Q: What does PBE+D3(BJ) give for an arsenic-for-sulfur substitution (next to 3 Nb) in ordered Ta0.5Nb0.5SSe (space group P3m1) (5.56% As-doped)?
A: The lattice constant a is 3.383 Å, the lattice constant c is 12.29 Å, the mean distance from the doped site to its 3 nearest neighbours is 2.572 Å and the change in volume per atom is 0.922 %.

Q: What does DFT (PBEsol) give for P substituting for O (site 2 of 4) in LaYNb2O8 (space group C2) (12.5% P)?
A: The lattice constant a is 7.481 Å, the lattice constant b is 11.88 Å, the lattice constant c is 5.221 Å, the mean distance from the doped site to its nearest neighbour is 2.506 Å and the change in volume per atom is 12.16 %.

Q: What does r2SCAN meta-GGA give for Pb substituting for Ge (next to 6 Co and 3 Ti) in Ti3Co3Ge2Si (space group P3) (1 in 6)?
A: The lattice constant a is 6.083 Å, the lattice constant c is 3.839 Å, the mean distance from the doped site to its 9 nearest neighbours is 2.683 Å and the change in volume per atom is 3.294 %.

Q: What does DFT (PBE) give for a phosphorus-for-carbon substitution in Nb2CAl (space group R-3m) (substitution level 1/7)?
A: The lattice constant a is 3.173 Å, the lattice constant c is 21.15 Å, the mean distance from the doped site to its 6 nearest neighbours is 2.349 Å and the change in volume per atom is 3.045 %.

Task: estimate the DFT (PBEsol) result for Th2N2Se (space group I4/mmm).
Answer: lattice constant a 3.977 Å and lattice constant c 12.53 Å

Q: What does DFT (PBEsol) give for IrMn3 (space group P6_3/mmc)?
A: The lattice constant a is 5.115 Å, the lattice constant c is 4.006 Å, the density is 13.07 g/cm³, the mean distance to the nearest neighbour is 2.443 Å and the shortest distance between two atoms is 2.411 Å.
Experiment gives IrMn3 (L12 (AuCu3 type), Pm-3m) a density of 11070 kg/m³.

Q: What does PBE+D3(BJ) give for AgSbI4 (space group P3m1)?
A: The lattice constant a is 4.330 Å and the lattice constant c is 12.38 Å.

Task: estimate the DFT (PBE) result for Ti substituting for B in w-BN (space group P63mc) (1 in 24).
Answer: lattice constant a 2.596 Å, lattice constant c 4.255 Å, mean distance from the doped site to its 4 nearest neighbours 1.889 Å and change in volume per atom 4.184 %

Q: What does DFT (PBE) give for a silicon-for-antimony substitution in ordered AlSb0.75P0.25 (space group P-43m) (substitution level 1/12)?
A: The lattice constant a is 6.011 Å, the mean distance from the doped site to its 4 nearest neighbours is 2.460 Å and the change in volume per atom is -1.627 %.

Task: estimate the DFT (PBEsol) result for a silver-for-cadmium substitution in ordered Mg0.5Cd0.5SnP2 (space group I-4) (substitution level 1/4).
Answer: lattice constant a 5.851 Å, lattice constant c 11.56 Å, mean distance from the doped site to its 4 nearest neighbours 2.464 Å and change in volume per atom -0.807 %

Task: estimate the r2SCAN+D3(BJ) result for a chlorine-for-selenium substitution (site 1 of 3) in Pt2SnSe6 (space group P-3m1) (substitution level 1/24).
Answer: lattice constant a 3.754 Å, lattice constant c 16.84 Å, mean distance from the doped site to its 3 nearest neighbours 2.573 Å and change in volume per atom 0.361 %

Task: estimate the DFT (PBE) result for a film, in (100) orientation, of Ta6C5Si (thickness ≈ 10 Å, indexed as {110} in the underlying cubic cell).
Answer: lattice constant a 4.611 Å, lattice constant b 6.516 Å, mean distance to the nearest neighbour 2.171 Å and height between the outermost atoms 7.934 Å

Q: What does DFT (PBEsol) give for PbGe5 (space group P2_1)?
A: The lattice constant a is 6.047 Å, the lattice constant b is 6.075 Å, the lattice constant c is 7.390 Å, the density is 6.978 g/cm³, the mean distance to the nearest neighbour is 2.536 Å and the β of the conventional cell is 90.62 °.

Q: What does DFT (PBE) give for ScInN2 (space group P3m1) (under +3.6% of biaxial strain in the (0001) plane)?
A: The lattice constant a is 3.694 Å.

Task: estimate the DFT-LDA result for HfSi2N4 (space group Pm).
Answer: lattice constant a 7.689 Å, lattice constant b 3.044 Å, lattice constant c 7.767 Å and β of the conventional cell 114.2 °

Task: estimate the DFT-LDA result for HgAg2SiTe4 (space group I-42m).
Answer: lattice constant a 6.203 Å, lattice constant c 12.24 Å, density 6.735 g/cm³, mean distance to the nearest neighbour 2.603 Å and mean distance from Ag to its 4 nearest neighbours 2.681 Å

Task: estimate the r2SCAN meta-GGA result for B1 MgSe.
Answer: lattice constant a 5.464 Å
In the lab, it shows a = 5.45 Å (rock-salt, 298 K).

Q: What does DFT (PBE) give for Ga4P3As (space group Cm)?
A: The lattice constant a is 13.04 Å, the lattice constant b is 3.936 Å, the lattice constant c is 6.812 Å and the β of the conventional cell is 100.1 °.

Task: estimate the DFT (PBEsol) result for Fe (space group Fm-3m) (remark: doubtful).
Answer: lattice constant a 3.404 Å, density 9.405 g/cm³, mean distance to the nearest neighbour 2.407 Å and mean distance from Fe to its 12 nearest neighbours 2.407 Å
Measurements on Fe (Fm-3m) find a = 3.591 Å (γ, fcc, 295 K). Measurements on Fe (α, Im-3m) find a density of 7.87 g/cm³.

Q: What does r2SCAN meta-GGA give for B3PAs2 (space group Imm2)?
A: The lattice constant a is 3.323 Å, the lattice constant b is 9.969 Å and the lattice constant c is 4.702 Å.

Task: estimate the r2SCAN meta-GGA result for R-Nb2O5.
Answer: lattice constant a 12.90 Å, lattice constant b 3.823 Å, lattice constant c 3.976 Å and β of the conventional cell 90.71 °

Task: estimate the r2SCAN+D3(BJ) result for Al substituting for Sn (next to 3 S and 3 Se) in TiSn2S4Se2 (space group P3m1) (12.5% Al).
Answer: lattice constant a 3.596 Å, lattice constant c 18.03 Å, mean distance from the doped site to its 6 nearest neighbours 2.507 Å and change in volume per atom -1.425 %

Task: estimate the DFT (PBEsol) result for NbBiNa2O6 (space group R3).
Answer: lattice constant a 5.588 Å and lattice constant c 13.85 Å

Task: estimate the DFT (PBEsol) result for ordered KTa0.5Nb0.5O3 (space group R3m).
Answer: lattice constant a 5.644 Å, lattice constant c 13.84 Å, density 5.845 g/cm³, mean distance to the nearest neighbour 2.095 Å and mean distance from K to its 12 nearest neighbours 2.824 Å